Computed values

At the r2SCAN+rVV10 level, the reaction O-Fe(iPr-amd)* + NH3 → O-Fe(NH2)* + HiPr-amd (co-reactant's ligand exchange; following O-H* + Fe(iPr-amd)2 → O-Fe(iPr-amd)* + HiPr-amd; the grafted Fe is bonded to one O and one OH of the surface; iPr-amd = N,N'-diisopropylacetamidinato) on α-cristobalite SiO$_{2}$(101) surface with a single-silanol density of 4.9 nm⁻² (in-plane supercell area 1.63 nm²) shows a q$_{Bader}$ of the reacting Fe atom at the TS of 1.36 e and a q$_{Bader}$ of the reacting H atom at the TS of 0.51 e.